- Pb3Sn2Se5 (Immm, No. 71), (100) face, d_slab = 8.5 Å: r²SCAN+rVV10 specific surface energy 0.38 J m-2
- PdNiF6 (R-3, No. 148): PBEsol+DMFT theoretical band gap 2.94 eV
- CoNi4Cu3 (P1, No. 1): GGA-PBEsol mean density of states in a window of roughly ±0.4 eV centred on E_F 1.107 states/eV per atom, spin polarization ratio near the Fermi energy -52.55 %, largest local magnetic moment (spin contribution) 1.642 Bohr magnetons
- Ca2BN (C2/m), neutral Ca vacancy (3-fold site), 24-atom cell: r²SCAN mean density of states in a window of roughly ±0.4 eV centred on E_F 0.310 states/eV per atom
- BaNb7O9 (P4/mmm, No. 123): MS2 mean density of states in a window of roughly ±0.4 eV centred on E_F 0.253 states/eV per atom
- Ga4Al2PSb5 (R3, No. 146): PET-OMat-S (machine-learned potential) Debye temperature Θ_D from the average sound velocity 270.2 K
- Y8PSe4S3 (R-3m, No. 166), neutral selenium monovacancy (VSe) (site 2 of 2), supercell of 32 atoms: r²SCAN mean outward NN displacement Δr around the defect -0.040 Å, maximum displacement of a host atom from its unrelaxed position 0.059 Å
- MoIr7 (Fm-3m, No. 225), silver incorporated on the iridium sublattice (AgIr) (next to 12 Ir), 1 in every 28 substituted: GGA-PBEsol length of lattice vector a 7.689 Å, ⟨d⟩ from the doped site to its 12 NNs 2.762 Å, ΔV_atom/V_atom 0.502 %
- V2Ti2O7 (P-1, No. 2): PBEsol+U largest local magnetic moment (spin contribution) 1.602 Bohr magnetons
- Nb4B2SnGe (P-6m2): HSE06 mean density of states in a window of roughly ±0.2 eV centred on E_F 0.424 states/eV per atom
- NbVMo2B4 (Amm2), (010) surface, 6.3 Å film: GGA-PBEsol specific surface energy 4.21 J m-2
- Ca3Cu2Ni2As4 (P-3m1, No. 164), titanium incorporated on the calcium sublattice (TiCa) (next to 6 As and 6 Cu), 1 in every 9 substituted: BEEF-vdW (remark: doubtful: it includes the strain energy of another functional's geometry) ΔE_sub 2.13 eV
- SnSi5C3Ge3 (Pmm2, No. 25), boron incorporated on the carbon sublattice (BC) (site 1 of 3), 1 in every 12 substituted: vdW-DF-C09 mean density of states in a window of roughly ±0.4 eV centred on E_F 0.119 states/eV per atom
- V7Pt (I4/mmm, No. 139), (100) face, d_slab = 10.5 Å: GGA-PBEsol work function Φ 4.77 eV
- Y3RhPd2Sn3 (P-62m, No. 189): PET-OMat-S (machine-learned potential) K_0 96 GPa
- Mg2InBi (P4/mmm, No. 123), tin incorporated on the bismuth sublattice (SnBi), 1 in every 8 substituted: r²SCAN+SOC (remark: doubtful: it includes the strain energy of another functional's geometry) ΔE_sub -0.08 eV
- Sc3Cu3Se4S2 (Cm, No. 8): r²SCAN transverse elastic wave velocity in the polycrystal 2.664 km s⁻¹, Debye temperature Θ_D from the average sound velocity 327.2 K
- Y2ScGa9 (P4/mmm), neutral Ga vacancy (site 1 of 4), 24-atom cell, from the pure elements: PET-OMat-S (machine-learned potential) formation energy 0.96 eV
- FePd3 (P63/mmc, No. 194), molybdenum incorporated on the iron sublattice (MoFe), 1 in every 6 substituted: r²SCAN mean density of states in a window of roughly ±0.4 eV centred on E_F 0.695 states/eV per atom, spin polarization ratio near the Fermi energy -39.56 %, total spin moment m_s of the cell 21.96 Bohr magnetons, largest local magnetic moment (spin contribution) 3.632 Bohr magnetons
- copper(II) tetracyanoborate, phosphorus incorporated on the nitrogen sublattice (PN) (site 1 of 3) in a sheet, 1 in every 8 substituted: r²SCAN+D4 ΔE_sub 1.27 eV
- Zr4FeGa (P4/mcc), (110) surface, 9.1 Å film: GGA-PBEsol specific surface energy 1.67 J m-2
- Tl2ReBr6 (C2/m, No. 12), sheet, N = 2 layers: vdW-DF2 (remark: not the ground state) IP 5.88 eV
- Ti2TeSe6, V substituting for Te in a sheet, 1 in 5: HISS (remark: doubtful) theoretical max. energy gap near E_F 1.040 eV
- Al2NP (P-4m2, No. 115), neutral copper at an interstitial site (Cu_{i}), 32-atom supercell, elemental reference states: SevenNet-l3i5 (machine-learned potential) formation energy 1.49 eV